Calculated properties

Ge49Se39S12 glass
functional: r²SCAN+rVV10
remark: a learned potential made the glass
density: 4.492 g/cm³
Young's modulus: 28.763 GPa
mean coordination: 2.947
mean bond length: 2.448 Å
formation energy: -0.137 eV/atom

Zr0.6La0.4O1.1N0.47 glass
functional: r²SCAN+rVV10
remark: a learned potential made the glass
density: 5.73 g/cm³

amorphous Ga30Ge10Te44Se16
functional: r²SCAN+rVV10
remark: a learned potential made the glass
density: 5.20 g/cm³

Al2O3-SiO2-TiO2 glass (29.9 mol% Al2O3 and 11.7 mol% TiO2, balance SiO2)
functional: a learned potential
density: 2.552 g/cm³
number density: 73.802 atoms/nm³
mean coordination of the cations: 4.223

HfO2-SiO2-Ta2O5-La2O3 glass (25.3 mol% SiO2, 6 mol% Ta2O5 and 3.8 mol% La2O3, balance HfO2)
functional: r²SCAN+rVV10
remark: a learned potential made the glass
density: 7.373 g/cm³
Young's modulus: 118.300 GPa
mean coordination of the cations: 5.855
mean bond length: 2.054 Å
formation energy: -3.464 eV/atom

MgO-doped HfO2 glass (12 mol% MgO)
functional: r²SCAN+rVV10
remark: a learned potential made the glass
density: 8.93 g/cm³

Zr0.9Ti0.1O2 glass
functional: r²SCAN+rVV10
remark: a learned potential made the glass
density: 5.43 g/cm³

Te83Ge10S7 glass
functional: r²SCAN+rVV10
remark: a learned potential made the glass
density: 5.44 g/cm³